Simulation summary

Task: estimate the HSE06 ΔSCF on r2SCAN+rVV10 geometries result for a Ga atom (in C4H12GaN2; bonded to 2 N, and to 2 O of the surface) of the adsorbed product of the step O-H* + Ga(NMe2)3 → O-Ga(NMe2)2* + HNMe2 on hydroxylated monoclinic HfO2(-111), with 2.3 terminal OH and 2.3 bridging OH per nm² (coverage 0.76 per nm²) (remark: not checked against measurements; the product may have lower forms).
Answer: core-level Ga 2p3/2 binding-energy shift (relative to Ga bonded to 3 N in gaseous Ga(NMe2)3) -0.36 eV

Q: What does r2SCAN ΔSCF on r2SCAN+rVV10 geometries give for a surface Ga atom (bonded to 3 O, and to C of the adsorbate; 0.1 Å above the adsorbate-free surface's top heavy atom; one of 2 alike) beside reacted AlMe3 (split into C2H6Al (on Ga and O) and CH3 (on Ga)) on clean β-Ga2O3(010) slab (adsorption density 0.73 nm⁻²) (remark: its lab check passed, but had no case like this; the surface is metastable, as it has a lower form; other products may be lower)?
A: The Ga 2p3/2 CLS relative to the substrate component is -0.25 eV, the initial-state term of ΔE_B(Ga 2p3/2) relative to the substrate line is -0.12 eV and the relaxation contribution to the Ga 2p3/2 chemical shift with respect to the substrate peak is -0.13 eV.

Q: What does r2SCAN ΔSCF on r2SCAN+rVV10 geometries give for a Ga atom (in C4H10Ga; bonded to 2 C, and to 2 O of the surface) of the adsorbed product of the step O-H* + GaEt3 → O-GaEt2* + C2H6 on hydroxylated rutile SnO2(110), 4.7 OH_t and 4.7 OH_b per nm² (adsorption density 0.78 nm⁻²) (remark: not checked against measurements; the product may have lower forms)?
A: The shift in Ga 2p3/2 binding energy from Ga bonded to 3 C in gas-phase GaEt3 is -0.71 eV, the initial-state part of the Ga 2p3/2 shift (relative to Ga bonded to 3 C in gaseous GaEt3) is 0.16 eV and the final-state (screening) part of the Ga 2p3/2 shift (relative to Ga bonded to 3 C in gaseous GaEt3) is -0.87 eV.

Task: estimate the PBEsol ΔSCF on r2SCAN+rVV10 geometries result for a surface Ga atom (bonded to 3 N, and to Cl of the adsorbate; 0.2 Å below the adsorbate-free surface's top heavy atom; one of 3 alike) beside reacted Si2Cl6 (split into Cl4Si2 (on Ga and N) and 2 × Cl (on Ga)) on clean GaN(10-10) (adsorption density 1.01 nm⁻²) (remark: its lab check passed, but had no case like this; other products may be lower).
Answer: Ga 2p3/2 CLS relative to the substrate component 0.42 eV

Q: What does HSE06 ΔSCF on r2SCAN+rVV10 geometries give for a surface Ga atom (bonded to 3 O, and to N of the adsorbate; 1.1 Å below the adsorbate-free surface's top heavy atom) beside the adsorbed product of the step Hf(NMe2)3* → Hf(NMe2)2* + NMe2* (earlier: Hf(NMe2)4 dissociates at its bond to NMe2) on clean surface of InGaZnO4 in the amorphous phase (adsorption density 0.86 nm⁻²) (remark: its lab check passed, but had no case like this; one small patch, and a learned potential made the glass; the product may have lower forms)?
A: The Ga 2p3/2 CLS relative to the substrate component is 0.00 eV.